crystal & system & method & remark & result \\
\hline
HCOOH adsorbed on Ru(10-15) & - & detailed balance with unit sticking on rev-vdW-DF2 & this method missed its lab check on binding energies; some starts fell apart, so it may be short-lived & log10 of the desorption rate constant in s⁻¹ (200 °C) 3.7; log10 of the desorption rate constant in s⁻¹ (300 °C) 6.0; log10 of the desorption rate constant in s⁻¹ (400 °C) 7.6 \\
the gas-phase dissociative ionization e⁻ + tBu-dad → (CH3)3CNCHCHNC(CH2)(CH3)2⁺ (rearranged) + H + 2 e⁻ & parent molecule: 1,4-di-tert-butyl-1,4-diazabutadiene & ωB97M-V//ωB97X-D3(BJ) & - & thermochemical threshold energy at 0 K 8.81 eV \\
the gas-phase dissociative ionization e⁻ + Rh(CO)3 → Rh(CO)2⁺ + CO + 2 e⁻ & - & CCSD(T)//ωB97X-D3(BJ) & not checked against measurements; a ground state's spin is unsure & thermochemical threshold energy at 0 K 9.14 eV \\
gaseous SnH2I2 & name: dihydridodiiodotin & ωB97M-V//ωB97X-D3(BJ) & - & change in the cation's energy on relaxing from the neutral's geometry -0.63 eV; change in the anion's energy on relaxing from the neutral's geometry -1.39 eV \\
a-SiO$_{2}$ with a surface OH coverage of 4.1 per nm² & reaction O-H* + RuCp2 → O-Ru(C5H5)* + CpH (RuCp2 = bis(cyclopentadienyl)ruthenium) at a full inhibitor layer of bis(dimethylamino)dimethylsilane (bound by SiMe2(NMe2)2 + H* → SiC4H12N* + C2H7N; 2.1 per nm²), surface cell area 1.45 nm², p = 10 Pa & transition-state theory on HSE06-D3(BJ)//r2SCAN+rVV10 & not checked against measurements; an unconfirmed saddle; one patch of a glass that a learned potential made; the slab has a lower form; with estimated vibrations & Arrhenius activation energy of the reaction from the adsorbed state (250 °C) 2.62 eV; log10 of the rate constant of the reaction from the adsorbed state in s⁻¹ (250 °C) -13.7; log10 of the reverse rate constant in s⁻¹ (250 °C) 7.2; log10 of the reaction probability per collision (250 °C) -23.6 \\
amorphous ternary oxide containing indium and zinc in a mole ratio of 5 to 1 & In atom (neighbours O at 1.97, 2.00, 2.03 and 2.22 Å; nearest metal In at 3.00 Å; 2.42 Å from the defect) at an O vacancy (charge +2; the missing O was bonded to 1 In and 2 Zn; nearest metals In at 2.4 Å, Zn at 2.4 Å, Zn at 2.7 Å, In at 3.6 Å and In at 3.7 Å) & r2SCAN ΔSCF & not checked against measurements; a learned potential made the glass; without the cell's charged background, about 0.2 eV higher per unit of positive charge & core-level In 3d binding-energy shift (relative to its element's mean in the defect-free film) 0.54 eV \\
amorphous Si$_{2}$N$_{2}$O surface model with NH$_{2}$, OH and NH groups at respective areal densities of 1.7, 3.4 and 3.4 nm⁻² & reaction N-H* + SiH4 → N-SiH3* + H2, supercell area of 1.18 nm² & r2SCAN+rVV10 & one patch of a glass that a learned potential made; the slab has a lower form & H-H distance at the transition state (a bond that the reaction forms) 1.55 Å; Si-N distance at the transition state (a bond that the reaction forms) 1.85 Å; N-H distance at the transition state (a bond that the reaction breaks) 1.07 Å; Si-H distance at the transition state (a bond that the reaction breaks) 2.25 Å; lower bound on the transition state's imaginary frequency 492 cm-1 \\
an O vacancy near the interface of Al2O3 on Al0.25Ga0.75N(0001) & 4.7 Å into the amorphous Al2O3 from interface 2, the N face, (000-1), of Al0.25Ga0.75N against Al2O3, at a site bonded to 3 Al & hybrid DFT (HSE06) & one site in one model & net spin moment (charge state +2) 0.00 μB; shortest distance across the vacancy, Al-Al (charge state +2) 3.31 Å \\
Si(100)-(2×1), with one Cl on each dimer atom & one impact of a neutral 50 eV Ar atom, incident along the normal, aimed at a point 0.1 Å from the highest atom, which is Cl, on a line that passes 0.10 Å from Cl 1.9 Å above the top and 0.67 Å from Si at the top, slab at 0 K, depths below the host's highest atom, negative above it & r2SCAN molecular dynamics & one trajectory, not a mean & kinetic energy of the slab (at 508.8 fs) 10.71 eV \\
a-Si$_{3}$N$_{4}$ with an areal density of 4.3 per nm² for NH$_{2}$ and 4.3 per nm² for NH & reaction N-H* + Mo(NtBu)2(NMe2)2 → N-Mo(NtBu)2(NMe2)* + HNMe2 (Mo(NtBu)2(NMe2)2 = bis(tert-butylimido)bis(dimethylamido)molybdenum), surface cell area 2.33 nm², p = 10 Pa & transition-state theory on HSE06-D3(BJ)//r2SCAN+rVV10 & r2SCAN+rVV10 missed its lab check on sticking probabilities; its edge-sharing tetrahedra may be unusually reactive; one patch of a glass that a learned potential made; the slab has a lower form & Arrhenius activation energy of the reaction from the adsorbed state (250 °C) 0.66 eV; log10 of the rate constant of the reaction from the adsorbed state in s⁻¹ (250 °C) 3.6; log10 of the reverse rate constant in s⁻¹ (250 °C) 11.2; log10 of the reaction probability per collision (250 °C) -4.7 \\
amorphous ternary oxide containing indium and gallium in a mole ratio of 1 to 1 & Ga atom (bonded to 4 O; 3.05 Å from the defect) at an O vacancy (charge 0; the missing O was bonded to 1 In and 2 Ga; nearest metals Ga at 1.6 Å, In at 1.6 Å, Ga at 2.7 Å, Ga at 3.0 Å and In at 3.2 Å) & HSE06 on r2SCAN geometries & such values missed their lab check; a learned potential made the glass & quadrupole coupling C_Q of ⁷¹Ga 10.2 MHz \\
alpha-BeO & substitutional indium on the beryllium site, charge state +1, free-carrier scattering neglected, defect concentration 1 × 10²⁰ cm⁻³, directionally averaged & HSE06 (partly with r2SCAN force constants) + T-matrix and Boltzmann transport & the same calculation in r2SCAN missed its lab check on dopants that give free carriers; from a small supercell, whose images affect the defect strongly & lattice thermal conductivity at 300 K (with only the defect's mass change) 192 W/(m K) \\